r²SCAN predicts that gallium on the silicon site near the interface of SiO2 on polar-face Al0.25Ga0.75N (6.0 Å into the amorphous SiO2 from interface 1, the metal face, (0001), of Al0.25Ga0.75N against SiO2, at a site bonded to 4 O, Fermi level at the VBM of Al0.25Ga0.75N, against α-Ga and Si) (remark: one site in one model; not checked against measurements) has a formation energy of the 0 charge state of 5.56 eV.
r2SCAN+rVV10//rev-vdW-DF2 predicts that Hf(cyclo[CCHCHCHCH])CpCl2 adsorbed on Si-terminated HfSi(210) (axes b < c < a) (remark: the same calculation in rev-vdW-DF2 missed its lab check; an adsorbate's ring lies on the surface, and has nearly left its metal) has a ΔE_form (ref. Hf(s), CH4(g), HCl(g), H2(g)) of 6.00 eV.
r²SCAN predicts that chlorine interstitial in a-InGaZnO4 (at a site where it rests at charge -1 as a chloride ion, with Cl bonded to Zn at 2.39 Å, Ga at 2.57 Å, In at 2.57 Å, Fermi level at the conduction band minimum, against ½Cl2) (remark: a learned potential made the glass; not checked against measurements; one site in one model) has an energy required to form the defect in charge state -1 of 0.06 eV.
rev-vdW-DF2 gives CH2C(C)OH* on Ir(100) (remark: this method missed its lab check) an energy of formation from CH4(g), H2O(g) and H2(g) of 2.62 eV.
HISS gives V_O near an interface of Hf0.5Zr0.5O2/SiO2/Si(001) (3.6 Å into the amorphous Hf0.5Zr0.5O2 from interface 2, the first interface of SiO2 with Hf0.5Zr0.5O2, at a site bonded to 1 Hf + 3 Zr, Fermi level at the VBM of Si, against O2 molecules) (remark: one site in one model; the defect moves or rebonds away from this site; not converged with the cell's size; a lower structure may be missing; not checked against measurements) a formation energy of the +2 charge state of 2.81 eV.
RPBE//rev-vdW-DF2 gives atomic H adsorbed on Si-terminated MnP-type RhSi(011) (axes b < a < c) precovered with 10.1 Si per nm² (surface cell area 1.58 nm²) (remark: the same calculation in rev-vdW-DF2 missed its lab check on clean surfaces; the surface itself rearranges; the search may have missed a lower arrangement of the layer) a formation energy referenced to gas-phase H2 of -0.37 eV and an E_ads − E_ads(clean surface), positive if weaker of -0.15 eV.
RPBE//rev-vdW-DF2 predicts that atomic H adsorbed on Ru(10-15) precovered with 5.9 Si per nm² (1.35 nm² cell) (remark: the same calculation in rev-vdW-DF2 missed its lab check on clean surfaces) has a formation energy referenced to gas-phase H2 of -0.46 eV and an E_ads − E_ads(clean surface), positive if weaker of 0.07 eV.
RPBE//rev-vdW-DF2 gives PFO* on Rh(100) (remark: the same calculation in rev-vdW-DF2 missed its lab check) a formation energy w.r.t. H2O(g) + PH3(g) + HF(g) + H2(g) of -1.93 eV.
optB88-vdW//rev-vdW-DF2 predicts that Zr(CH3)Cp2 adsorbed on Al-terminated D023-ZrAl3(110) (remark: the same calculation in rev-vdW-DF2 missed its lab check) has an E_form (ref. Zr(s), CH4(g), H2(g)) of 8.88 eV.
optB88-vdW//rev-vdW-DF2 predicts that SiH2Cl at Si-terminated WSi2(112) (tetragonal polymorph) precovered by 4.8 CH3 per nm² (surface cell area 1.24 nm²) (remark: the same calculation in rev-vdW-DF2 missed its lab check on clean surfaces; the surface itself rearranges; the layer rearranges into a higher form than its reference, and a lower one may exist) has an energy of formation from SiH4(g), HCl(g) and H2(g) of -0.95 eV and an E_ads − E_ads(clean surface), positive if weaker of 0.81 eV.
HISS predicts that H_i near the HfO2/GaN(0001) interface (2.4 Å into the GaN from interface 2, the N face, (000-1), of GaN against HfO2, bonded to 1 N at charge +1, bonded to 3 Ga at charge -1, Fermi level at the VBM of GaN, against H2 molecules) (remark: one site in one model; not checked against measurements) has a formation energy of the 0 charge state of 3.02 eV and a formation energy of the -1 charge state of 4.85 eV.
r2SCAN+rVV10//rev-vdW-DF2 predicts that atomic N adsorbed on Mo(110) precovered with 1.1 PhMe per nm² (surface cell area 1.75 nm²) (remark: the same calculation in rev-vdW-DF2 missed its lab check on clean surfaces) has a formation energy relative to NH3(g) and H2(g) of -1.01 eV.